r²SCAN+rVV10 predicts that a film of tetragonal Mn2Au(001) on rhombohedral NaScO2(10-14) has a shortest distance across the interface of 2.02 angstrom and an interfacial dipole energy of 2.62 eV. r²SCAN+rVV10 predicts that a film of tetragonal V3B2(100) on cubic SrTiO3(110) has a shortest distance across the interface of 1.93 angstrom and an interfacial dipole energy of -0.253 eV. r²SCAN+rVV10 predicts that P42/mnm TiO2(100) on P3121 GeO2(10-11) has a shortest distance across the interface of 1.77 angstrom. r²SCAN+rVV10 gives R-3m Bi3Se4(0001) on P63/mmc MoSe2(0001) a shortest distance across the interface of 3.54 angstrom and an interfacial dipole energy of -0.00305 eV. r²SCAN+rVV10 predicts that a film of hexagonal HfB2(11-20) on cubic KZnF3(100), fit 2 has a shortest distance across the interface of 1.50 angstrom and an interfacial dipole energy of -0.585 eV. r²SCAN+rVV10 gives Pm-3m MgAu(100) on P-1 HfZrO4(001) [baddeleyite (001)] a shortest distance across the interface of 1.97 angstrom and an interfacial dipole energy of -0.248 eV. r²SCAN+rVV10 gives a film of hexagonal Zr(0001) on rhombohedral Zn2SiO4(21-31) a shortest distance across the interface of 2.08 angstrom and an interfacial dipole energy of 0.407 eV. r²SCAN+rVV10 gives a film of tetragonal TiAl(001) on orthorhombic Sr2In2O5(100) a shortest distance across the interface of 1.83 angstrom. r²SCAN+rVV10 gives a film of cubic TiN(100) on tetragonal Sr3Ti2O7(001), fit 2 a shortest distance across the interface of 1.82 angstrom and an interfacial dipole energy of 1.43 eV. r²SCAN+rVV10 gives a film of hexagonal Zr(0001) on orthorhombic SrCaSi(001) a shortest distance across the interface of 2.79 angstrom and an interfacial dipole energy of 2.14 eV. r²SCAN+rVV10 gives a film of tetragonal AgGaS2(103) on cubic Si(111), fit 3 a shortest distance across the interface of 2.14 angstrom. r²SCAN+rVV10 gives Im-3m Mo(110) on C2/c LiTa3O8(110) a shortest distance across the interface of 2.08 angstrom and an interfacial dipole energy of -1.04 eV. r²SCAN+rVV10 predicts that P4/mmm TiAl(101) on P42/mnm Bi2MgO6(101) has a shortest distance across the interface of 1.78 angstrom and an interfacial dipole energy of -1.81 eV. r²SCAN+rVV10 predicts that Im-3m Mo(111) on R-3 MnTiO3(0001) has a shortest distance across the interface of 2.08 angstrom and an interfacial dipole energy of 1.11 eV. r²SCAN+rVV10 predicts that a film of cubic Ag(110) on rhombohedral SrCN2(01-12) has a shortest distance across the interface of 2.36 angstrom and an interfacial dipole energy of 1.38 eV. r²SCAN+rVV10 predicts that a film of TaN(10-10) [P-6m2] on cubic HoNiSb(100) has a shortest distance across the interface of 1.98 angstrom and an interfacial dipole energy of 1.77 eV. r²SCAN+rVV10 predicts that a film of trigonal Ag2F(10-10) on tetragonal ZnIn2Se4(100) has a shortest distance across the interface of 1.90 angstrom and an interfacial dipole energy of -0.578 eV. r²SCAN+rVV10 gives a film of tetragonal MnPt(001) on orthorhombic Rb2P3(011) a shortest distance across the interface of 2.29 angstrom and an interfacial dipole energy of 3.06 eV. r²SCAN+rVV10 predicts that a film of cubic Al(111) on cubic GaP(111)A, fit 4 has a shortest distance across the interface of 2.29 angstrom and an interfacial dipole energy of -0.947 eV. r²SCAN+rVV10 gives a film of hexagonal Hf(10-10) on orthorhombic Cu2ZnSiS4(110) a shortest distance across the interface of 2.53 angstrom and an interfacial dipole energy of -0.335 eV. r²SCAN+rVV10 gives Fm-3m Ag(111) on P-3m1 Sm2O2Se(01-11) a shortest distance across the interface of 2.39 angstrom and an interfacial dipole energy of 1.18 eV. r²SCAN+rVV10 gives a film of hexagonal Pt2Si3(10-10) on tetragonal SrHBr(001) a shortest distance across the interface of 2.58 angstrom and an interfacial dipole energy of 0.575 eV. r²SCAN+rVV10 predicts that a film of cubic YSb(100) on hexagonal BaAgP(10-10) has a shortest distance across the interface of 2.89 angstrom and an interfacial dipole energy of 0.352 eV. r²SCAN+rVV10 gives a film of cubic Nb(100) on orthorhombic Ca3Ti2O7(100) a shortest distance across the interface of 2.03 angstrom and an interfacial dipole energy of 1.97 eV.